DFT results

Q: What does r2SCAN meta-GGA give for Cu3B2P2O9(HPO4)(OH)2 in Cc, No. 9?
A: The nearest neighbours (H–O) is 0.97 Å, the nearest neighbours (B–O) is 1.44 Å, the nearest neighbours (P–O) is 1.51 Å and the nearest neighbours (Cu–O) is 1.89 Å.

Q: What does r²SCAN+U give for CrSbO4 (chromium antimonate) in I-4m2, No. 119?
A: The nearest neighbours (Sb–O) is 1.96 Å and the nearest neighbours (Cr–O) is 1.99 Å.

Task: estimate the r2SCAN meta-GGA result for Nb2FeRh5 in Pbam, No. 55.
Answer: nearest neighbours (Fe–Rh) 2.67 Å and nearest neighbours (Nb–Rh) 2.69 Å

Task: estimate the r²SCAN+rVV10 result for La6AgN3 in P21/m, No. 11.
Answer: nearest neighbours (La–N) 2.37 Å and nearest neighbours (Ag–La) 3.13 Å

Task: estimate the r2SCAN meta-GGA result for Hf2ZrNiPd3As4 in Pm.
Answer: nearest neighbours (Ni–As) 2.39 Å, nearest neighbours (Pd–As) 2.45 Å, nearest neighbours (Hf–As) 2.62 Å and nearest neighbours (Zr–As) 2.77 Å

Task: estimate the r2SCAN meta-GGA result for hexagonal vanadium disilicide.
Answer: nearest neighbours (Si–Si) 2.46 Å and nearest neighbours (V–Si) 2.49 Å

Task: estimate the r2SCAN meta-GGA result for K2Na3OsO6 in C2/m, No. 12.
Answer: nearest neighbours (Os–O) 1.85 Å, nearest neighbours (Na–O) 2.31 Å and nearest neighbours (K–O) 2.60 Å

Task: estimate the r2SCAN meta-GGA result for Sc3TaFe8 in P3m1.
Answer: nearest neighbours (Fe–Fe) 2.45 Å, nearest neighbours (Ta–Fe) 2.86 Å and nearest neighbours (Sc–Fe) 2.87 Å